{"formula": "Zn2SnO4", "sg": "P4122", "case": "Ta on Zn's site, on the 4a site with 6 O neighbours at a mean 2.13 Å, with the pure elements as reservoirs", "xc": "hybrid DFT (HSE06)", "remark": "a lower state may be missing; a hybrid suits this metal reservoir poorly; not checked against measurements", "formation energy for EF in the middle of the band gap [eV]": -4.92, "most stable charge state with the Fermi level at midgap [e]": 3, "formation energy (charge +3, Fermi level at VBM) [eV]": -9.89, "formation energy (charge +2, Fermi level at VBM) [eV]": -6.79}
{"formula": "ordered GeSe0.75S0.25", "sg": "P-1, no. 2", "case": "Sn_Se center, ordered alloy, 2i site 3-fold coordinated by Ge, average bond length 2.57 Å, elemental reservoirs", "xc": "hybrid DFT (HSE06)", "remark": "not checked against measurements", "formation energy for EF in the middle of the band gap [eV]": 2.23, "most stable charge state with the Fermi level at midgap [e]": 0.00, "formation energy (charge +4, Fermi level at VBM) [eV]": 0.96, "formation energy (charge +2, Fermi level at VBM) [eV]": 1.57, "formation energy (charge 0, Fermi level at VBM) [eV]": 2.23}
{"formula": "rhombohedral TiBaO3", "case": "Li_Ti center, chemical potentials referenced to the elemental phases", "xc": "rev-vdW-DF2 with HSE06 band edges", "remark": "not checked against measurements", "formation energy for EF in the middle of the band gap [eV]": 5.86, "most stable charge state with the Fermi level at midgap [e]": -3}
{"formula": "cubic TiSrO3", "sg": "Pm-3m, no. 221", "case": "As_O center, chemical potentials referenced to the elemental phases", "xc": "hybrid DFT (HSE06)", "remark": "not checked against measurements", "formation energy for EF in the middle of the band gap [eV]": 4.68, "most stable charge state with the Fermi level at midgap [e]": 5, "formation energy (charge +5, Fermi level at VBM) [eV]": -3.65, "formation energy (charge +3, Fermi level at VBM) [eV]": 0.96, "formation energy (charge +1, Fermi level at VBM) [eV]": 5.94, "formation energy (charge -1, Fermi level at VBM) [eV]": 11.22}